Os incorporated on the Ga sublattice in beta-gallium sesquioxide (space group C2/m) (at the Ga site with 6 O neighbors (average distance 2.00 Å), spin moment 3 μB in the +2 charge state and 2 μB in the +1 charge state) was studied in DD-r2SCAN (remark: the host also self-traps holes; such values missed their lab check), where its vertical emission energy for radiative hole capture at charge state +1 equals 1.60 eV and its vertical excitation energy from the VBM to the defect level, initial charge state +2 equals 3.45 eV. Within ωB97X-D3(BJ), the vapor-phase abstraction reaction of Ta(CH3)3Cl2 with oxygen atoms producing Ta(CH2)(CH3)2Cl2 and OH is found to have a S(products) − S(reactants) at 298 K and 1 bar of 39.3 J/(mol K) and a zero-point energy correction to the reaction enthalpy of -12.5 kJ/mol. Within r2SCAN+rVV10, wurtzite AlN with 16.7% Mg and 16.7% Si on the cation sublattice ((0001) epitaxial film, biaxial strain of 0%, alloy modelled by one Al32Mg8Si8N48 SQS, spatially uniform P reversal passing through hexagonal BN-like layers) is found to have a volume per cation site at the transition state of 18.68 Å3, an axial ratio c/a of the saddle-point configuration of 1.426 and a calculated E_gap (at the transition state) of 3.59 eV. Within HISS, an As vacancy near the interface of pseudomorphic Al0.25Ga0.75As on GaAs(001) (5.0 Å into the Al0.25Ga0.75As from interface 1, at a site bonded to 1 Al + 3 Ga) (remark: one site in one model; the same calculation in HSE06 missed its lab check) is found to have a defect transition level (+3/+1) above EV of GaAs of 0.09 eV. Within HSE06, Zn incorporated on the Ga sublattice complexed with Zn incorporated on the Ga sublattice in wurtzite gallium mononitride (charge -1, spin 1/2, about Cs symmetry, nucleus: N with 2 Ga at 1.92 to 1.93 Å and 2 Zn at 2.06 to 2.07 Å, with the most spin) is found to have a smallest-magnitude principal value of the ¹⁴N hyperfine tensor of -8.40 MHz, an intermediate-magnitude principal value of the ¹⁴N hyperfine tensor of -8.50 MHz, a principal ¹⁴N hyperfine coupling constant of largest magnitude of 74.1 MHz and a core-polarization contribution to the ¹⁴N isotropic hyperfine coupling constant of -28.2 MHz. interstitial hydrogen close to the interface of o-Hf0.5Zr0.5O2(100) with amorphous SiO2 (on the a-SiO2 side, 1.8 Å from interface 1, bonds: 1 O at charge +1, 1 Si at charge -1) was studied in HSE06 (remark: one site in one model; a metastable level; the H stays a proton, with its electrons on the stack's own atoms; its depth differs with its charge; this method missed its lab check), where its position of the +1/0 level above the valence-band top of orthorhombic Hf0.5Zr0.5O2 equals 5.51 eV, its (+1/0) transition level below the conduction band minimum of orthorhombic Hf0.5Zr0.5O2 equals 0.06 eV, its Fermi level above the amorphous SiO2 VBM at which charge states +1 and 0 have equal formation energy equals 6.03 eV, its EC − Et (+1/0, a-SiO2) equals 1.44 eV, its position of the 0/-1 level above the valence-band top of orthorhombic Hf0.5Zr0.5O2 equals 2.67 eV and its (0/-1) transition level below the conduction band minimum of orthorhombic Hf0.5Zr0.5O2 equals 2.89 eV. monoclinic (P21/c) ZrO2 with Pr on 18.8% of the cation sites and compensating vacancies on 4.69% of the O sites (stress-free, one quasi-random Zr26Pr6O61 cell) was studied in LDA (remark: not checked against measurements), where its mean electronic dielectric constant equals 5.10. Within scalar-relativistic r2SCAN, an isolated neutral Tc–Re atom pair (lowest electronic state found, unrestricted calculation) is found to have a Nα − Nβ at R = 1.8 Å of 2. Within PBEsol on HSE06 geometries, the C–vacancy pair in diamond-cubic germanium (at the measured lattice, charge -1, spin 1/2, about Cs symmetry, nucleus: C with 3 Ge at 1.99 to 2.00 Å, part of the defect and with the most spin) (remark: sensitive to the k-mesh) is found to have an A_iso(¹³C) of 43.4 MHz, a dipolar part of the ¹³C hyperfine interaction, (A∥ − A_iso)/2 of 29.2 MHz and a spin density integrated over the atom's Voronoi cell of 0.343 electrons. polar orthorhombic (Pca21) HfO2 with Sc on 12.5% of the cation sites and compensating vacancies on 3.12% of the O sites ((001) film at 0% biaxial strain, one quasi-random Hf28Sc4O62 cell, uniform polarization reversal with the polar and spacer layers swapping roles) was studied in LDA (remark: the same calculation in r2SCAN+rVV10 missed its lab check; real films switch at far lower fields), where its intrinsic Ec from the steepest slope of the path (forward) equals 10.6 MV/cm and its intrinsic Ec from the steepest slope of the path (backward) equals 12.5 MV/cm. The ligand transfer O* + COF2 → O-COF* + F*, which hands F to a top Al atom (originally bonded to 3 O) on bare α-Al2O3(0001) (1.37 nm² cell) was studied in r2SCAN+rVV10 (remark: the saddle covers only a later part of the step), where its interatomic F-Al distance in the activated complex (bond made by the reaction) equals 1.99 Å, its interatomic C-O distance in the activated complex (bond made by the reaction) equals 1.37 Å, its C-F separation at the saddle point (bond broken in the reaction) equals 1.64 Å and its lower bound on the imaginary frequency of the first-order saddle point equals 200 cm-1. MoBr3 adsorbed on Si-terminated hexagonal MoSi2(10-11) was studied in rev-vdW-DF2 (remark: the surface itself rearranges; some starts fell apart, so it may be short-lived), where its change in zero-point energy upon adsorption equals 0.03 eV, its q_ads (Bader) equals -0.97 e, its ΔWF on adsorption, 1.07 nm² per adsorbate equals 0.40 eV and its ω_max of the adsorbate (harmonic) equals 268 cm-1.